•Si≡O3 defect near the interface of SiO2 on Si-strained Si0.75Ge0.25(001), 3.6 Å into the amorphous SiO2 from interface 2, total charge 0, reaction: Si-H + H2O → Si-OH + H2 by DFT-HSE06 (remark: one path at one site in one model; an end point may not be fully relaxed; the products have a lower arrangement; not checked against measurements) → energy of the final state relative to the neutral passivated site alone and H2O in the gas -0.50 eV
interstitial O2 in a-In2O3, at a site beside a void where it rests at charge 0 as a triplet O2 molecule, with O bonded to In at 2.62 Å, In at 2.64 Å, and O bonded to no metal by DD-PBE0 (remark: a learned potential made the glass; not checked against measurements, and a related check on crystals missed; one site in one model) → transition level below conduction band (0/-2) 0.49 eV, transition level below conduction band (0/-1) 0.71 eV, transition level below conduction band (-1/-2) 0.26 eV
tetragonal (P42/nmc) ZrO2 with La on 6.25% of the cation sites and compensating vacancies on 1.56% of the O sites, clamped to the polar phase's (001) plane at -3% biaxial strain, in its own lowest orientation, one quasi-random Zr30La2O63 cell by r2SCAN+rVV10 (remark: this method missed its lab check; functionals disagree widely) → mean static permittivity (at fixed strain) 43.3, static permittivity normal to the film (at fixed strain, with its fourfold axis along the film's normal) 19.8, lowest principal static permittivity (at fixed strain) 19.8, middle principal static permittivity (at fixed strain) 49.1, highest principal static permittivity (at fixed strain) 61.1
zinc-blende InP (space group F-43m), Au on In's site, net spin 2 μB at charge 0 and 1 μB at charge -1 by DFT-HSE06 (remark: the spin is unsure; such values missed their lab check) → emission width at 0 K (electron capture at charge 0) 0.11 eV, emission width at 0 K (hole capture at charge -1) 0.11 eV
gas-phase dissociative ionization e⁻ + SeH(NEtMe) → Se(NEtMe)⁺ + H + 2 e⁻ by PBE0-D3(BJ)//ωB97X-D3(BJ) (remark: not checked against measurements) → thermochemical threshold energy at 0 K 10.26 eV
TiN (space group Fm-3m), free-standing 0.42 nm thick (100) film, 2 atomic layers, 300 K, current along [011] by RPBE on rescaled r2SCAN geometries (remark: not checked against measurements) → ballistic conductance per width (Fermi level shifted by -0.2 eV) 6.90 G₀/nm, ballistic conductance per width (Fermi level shifted by -0.1 eV) 6.54 G₀/nm, ballistic conductance per width (Fermi level shifted by +0.1 eV) 8.95 G₀/nm, ballistic conductance per width (Fermi level shifted by +0.2 eV) 9.85 G₀/nm
subsurface N migration toward the (111) surface of Cu, 2.0 N atoms/nm², from its most stable site up to 2.15 Å deep to that on the surface by BEEF-vdW on rescaled rev-vdW-DF2 geometries → overall barrier (without zero-point energy) 0.25 eV
the reaction Al(N(CH3)2)(acac)* → Al(N(CH3)2)* + acac* on Al/Ni-terminated NiAl(110), acac: acetylacetonate by rev-vdW-DF2 → Al-O distance in the transition state (breaking bond) 2.59 Å, magnitude of the transition state's imaginary frequency (rigid slab) 137 cm-1, net Bader charge on the adsorbate in the transition state -0.15 e, zero-point correction to the forward barrier -0.10 eV
tetragonal (P42/nmc) Hf0.5Zr0.5O2 with Al on 6.25% of the cation sites, Si on 3.12% of the cation sites and compensating vacancies on 1.56% of the O sites, stress-free, one quasi-random Zr15Hf14Al2SiO63 cell by DFT-r2SCAN (remark: the same calculation in r2SCAN+rVV10 missed its lab check; the tetragonal cell is distorted, and is tetragonal only on average) → mean static permittivity (at fixed strain) 31.4, lowest principal static permittivity (at fixed strain) 19.8, middle principal static permittivity (at fixed strain) 34.5, highest principal static permittivity (at fixed strain) 39.7
the aqueous cleavage of the Si-H bond of SiH(SiH3)2-H (a cluster model of silicon) by water, 4 further explicit waters, in pure water, associative path by ωB97M-V/SMD//B3LYP-D4 (remark: this method missed its lab check; the change with temperature is unreliable) → Gibbs energy barrier at 80 °C (largest rise from the reactants or any minimum reached first) 134.3 kJ/mol, log10 of the Eyring rate per bond in s⁻¹ (80 °C, in pure water) -7.0, Gibbs energy barrier at 160 °C (largest rise from the reactants or any minimum reached first) 149.6 kJ/mol, log10 of the Eyring rate per bond in s⁻¹ (160 °C, in pure water) -5.1
CoI adsorbed on the Al/Co-terminated CoAl(110) surface by optB88-vdW//rev-vdW-DF2 (remark: the same calculation in rev-vdW-DF2 missed its lab check; the program warned about an electronic state) → formation energy (against Co(s), HI(g) and H2(g)) -0.99 eV
WHCl4 + Cl channel of gas-phase WHCl5 dissociation by ωB97M-V//ωB97X-D3(BJ) (remark: not checked against measurements) → bond dissociation energy at 0 K 2.05 eV
4H-SiC(0001) with bilayer-height steps and H termination away from the reaction site, reaction CH3* + H* → CH2* + H2(g) (elimination from an adsorbed fragment; the group's H leaves with the other site's H) at an atom of a step's edge and the lower terrace's nearest (C-CH3 and Si-H), 2.62 nm² cell by transition-state theory on rev-vdW-DF2//r2SCAN+rVV10 (remark: not checked against measurements) → log10 of the rate constant of crossing the barrier in s⁻¹ (1100 °C) 1.6, log10 of the rate constant of crossing the barrier in s⁻¹ (1350 °C) 3.4, log10 of the rate constant of crossing the barrier in s⁻¹ (1600 °C) 4.7
gas-phase dissociative ionization e⁻ + VMe → V + CH3⁺ + 2 e⁻ by ωB97M-V//ωB97X-D3(BJ) (remark: not checked against measurements; a ground state's spin is unsure) → thermochemical threshold energy at 0 K 11.95 eV
a-InGaO (In:Ga = 3:1), O atom (bonded to 2 In and 1 Ga at 1.90 to 2.09 Å), defect-free, quenched sample 2 by HSE06 on r2SCAN geometries (remark: such values missed their lab check; a learned potential made the glass) → quadrupole coupling C_Q of ¹⁷O 5.70 MHz
InAl7N8 (space group Cm, monoclinic), germanium dopant on an aluminum site, an ordered alloy, on the 4b site with 4 N neighbours at a mean 1.89 Å, with chemical potentials relative to the elements of -0.1 eV for Ge and -3.06 eV for Al by r2SCAN with HSE06 band edges (remark: not checked against measurements) → formation energy with Fermi level at valence band top (charge +1) -2.63 eV, formation energy with Fermi level at valence band top (charge -1) 6.47 eV, formation energy with Fermi level in mid gap -0.36 eV
the reaction COOH* → CO* + OH* on Mo(321) by r2SCAN+rVV10//rev-vdW-DF2 (remark: not checked against measurements) → reaction energy (each species adsorbed separately) -1.75 eV
reaction Rh(cod)(Cp)* → Rh(Cp)* + cod* on Rh(111) precovered with 5.1 O per nm², 1.57 nm² cell, cod: 1,5-cyclooctadiene by optB88-vdW//rev-vdW-DF2 (remark: the same calculation in rev-vdW-DF2 missed its lab check on clean surfaces' barriers; DFT didn't follow the whole path; the clean surface's value is doubtful) → energy of the transition state less that on the clean surface, both relative to the gas -0.17 eV
amorphous In-Zn oxide (In:Zn = 1:2), O atom (bonded to 2 In and 3 Zn; 2.81 Å from the defect) at interstitial H (charge -1; as H on metal; nearest metals Zn at 1.5 Å, In at 2.2 Å, Zn at 2.5 Å, In at 2.6 Å and Zn at 2.8 Å) by DFT-r2SCAN (remark: such values missed their lab check; a learned potential made the glass; usually not the lowest form at this charge; includes a lasting rearrangement of the glass) → quadrupole coupling C_Q of ¹⁷O 2.65 MHz, field-gradient asymmetry η 0.59
fcc Al Σ5 (210)[001] symmetric tilt grain boundary with Cu segregant, 1.12 solute atoms per nm² by DFT-r2SCAN (remark: this method missed its lab check) → segregation energy from its most stable site in bulk Al (negative if bound) (most stable site) -0.57 eV
gas-phase reaction Al(hfac)Cl2 → AlCl2 + hfac, hfac: hexafluoroacetylacetonate by ωB97M-V//PBE0-D3(BJ) (remark: not checked against measurements) → reaction enthalpy at 298 K 577.7 kJ/mol
methylated amorphous SiO2 (a model of SiOCH), with 2.8 Si-CH3 and 1.4 OH per nm², reaction O-H* + SiCl4 → O-SiCl3* + HCl, 1.45 nm² cell, gas at 10 Pa by transition-state theory on HSE06-D3(BJ)//r2SCAN+rVV10 (remark: not checked against measurements; one patch of a glass that a learned potential made; the slab may have a lower form) → Arrhenius activation energy of desorption of the gaseous product (250 °C) 0.19 eV, log10 of the rate constant of desorption of the gaseous product in s⁻¹ (250 °C) 11.9
Ni3B (space group Pnma, orthorhombic) by RPBE//rev-vdW-DF2 (remark: not checked against measurements) → harmonic free energy of formation at 200 °C -0.265 eV/atom, harmonic free energy of formation at 300 °C -0.267 eV/atom, harmonic free energy of formation at 400 °C -0.269 eV/atom
formation of one gas-phase W2F8S2 molecule from 2 formula units of solid WSF4, chain structure, space group Pca21, 8 formula units per primitive cell by rev-vdW-DF2 (remark: this method missed its lab check on differences between like compounds; probably too high, as the crystal has no thermal expansion or disorder) → sublimation entropy at 298 K and 1 bar 193 J/(mol K)
gas-phase reaction ZrCl2(NH2)2 → ZrCl2(NH2) + NH2 by a collision-limit estimate on ωB97M(2)//PBE0-D3(BJ) (remark: not checked against measurements) → log10 of an upper bound on the high-pressure rate constant in s⁻¹ (200 °C) -27.8, log10 of an upper bound on the high-pressure rate constant in s⁻¹ (300 °C) -19.9, log10 of an upper bound on the high-pressure rate constant in s⁻¹ (400 °C) -14.4
InSb (space group F-43m), Sc on In's site at the intrinsic stacking fault on (111), charge 0 by PBEsol on rescaled r2SCAN geometries (VASP) (remark: not checked against measurements) → segregation energy (on the site nearest the fault plane, negative if bound) -0.080 eV
Ir (space group Fm-3m, cubic), chlorine hopping between interstitial positions, under 1 bar each of HCl and H2, as if the solution stayed dilute and no compound formed by PBEsol + harmonic transition-state theory on rescaled r2SCAN geometries and vibrations (remark: not checked against measurements; the small cell strains the interstitial, raising its energy; the small cell strains the saddle, raising its energy) → log10 of the permeability in atoms/(m s) (100 °C) -134.2, log10 of the permeability in atoms/(m s) (400 °C) -66.8, log10 of the permeability in atoms/(m s) (800 °C) -35.5
OH-terminated amorphous Al2O3 (7.2 OH nm⁻²), C atom (bonded to 3 H and N) of intact adsorbed MeNH2, coverage 0.90 per nm² by r2SCAN ΔSCF on r2SCAN+rVV10 geometries (remark: one small patch, and a learned potential made the glass; the surface is metastable, as it has a lower form) → core-level C 1s binding energy (from the vacuum level of the adsorbate-free surface, calibrated to one measured line) 291.80 eV
two-atom system of uncharged Mg and Y in free space, lowest electronic state found, relative to the separate atoms by scalar-relativistic CCSD(T) (remark: not checked against measurements) → interaction energy (3 Å apart) -0.013 eV
wurtzite AlN with 12.5% B and 12.5% La on the cation sublattice, stress-free, one quasi-random Al36B6La6N48 cell, single domain by DFT-HSE06 (remark: the same calculation in r2SCAN+rVV10 missed its lab check) → piezoelectric constant d33,f of a clamped film (along c) 5.75 pm/V
rock salt GaN with Zn on 16.7% of the cation sites and Si on 16.7% of the cation sites, stress-free, one quasi-random Ga32Zn8Si8N48 cell by HSE06 on r2SCAN+rVV10 geometries (remark: this method missed its lab check) → computed band gap (counting any defect levels) 1.88 eV
ZrGa2 (space group Cmmm, orthorhombic), r2SCAN structure, axes a < c < b by r2SCAN + Boltzmann transport with a constant mean free path (remark: not checked against measurements) → transverse orbital magnetoresistance Δρ/ρ (averaged over three axes, with field times mean free path at 100 T nm) 2.3 %, transverse orbital magnetoresistance Δρ/ρ (averaged over three axes, with field times mean free path at 1000 T nm) 54 %, longitudinal orbital magnetoresistance Δρ/ρ (averaged over three axes, with field times mean free path at 100 T nm) 1.0 %, longitudinal orbital magnetoresistance Δρ/ρ (averaged over three axes, with field times mean free path at 1000 T nm) 18 %